Al2Cl5F in #139 by PBEsol (remark: doubtful: the cell and its end members may not have kept one structure) → ΔE_mix vs. Pm-3m AlF3 and Pm-3m AlCl3 67.37 meV/atom
Al2Cl3F3 in #69 by PBEsol (remark: doubtful: the cell and its end members may not have kept one structure) → ΔE_mix vs. Pm-3m AlF3 and Pm-3m AlCl3 78.33 meV/atom